Calculated properties

Calculations on the etch step (*Si)SiH2Cl + H2O(g) → *SiH + SiH2Cl(OH)(g) (H2O breaking the last Si-Si back bond) on Si(111), with one H on each top Si atom (1.15 nm² cell) with HSE06-D3(BJ)//r2SCAN+rVV10 (remark: r2SCAN+rVV10 missed its lab check on barriers) yield a ΔE‡ relative to the adsorbed state of 1.39 eV, a TS energy relative to separated reactants of 1.20 eV, a transition-state energy relative to the adsorbed products of 1.89 eV and an overall barrier including desorption (largest rise from any state to a later one) of 1.39 eV.

With rev-vdW-DF2//r2SCAN+rVV10, we obtain for the reaction O-H* + O-ZnMe* → (O)2Zn* + CH4 (later ligand exchange; following O-H* + ZnMe2 → O-ZnMe* + CH4; the grafted Zn is bonded to one O of the surface) on amorphous SiO2 with 4.1 OH per nm² (1.45 nm² cell) (remark: r2SCAN+rVV10 missed its lab check on barriers; may be largely strain; one patch of a glass that a learned potential made) an activation barrier of 1.29 eV and an energy barrier of the reverse surface reaction, from adsorbed products of 1.25 eV.